TiTa4Fe5 [P4/mmm] (-1.2% biaxial strain in the (001) plane) was studied in PBEsol (remark: doubtful), where its density of states within about 0.2 eV of the Fermi level equals 0.773 states/eV per atom, its spin polarisation near the Fermi level equals 67.27 % and its energy relative to the unstrained cell equals 4.236 meV/atom.